Cu8 Ni1 Pd3 Si4 (space group Immm)
functional: PBEsol
formation enthalpy: -0.3 eV per atom

Ir2 Ni1 O6 (space group P42/mnm)
functional: LDA
remark: doubtful: it includes the strain energy of another functional's geometry
formation enthalpy: -1.2 eV per atom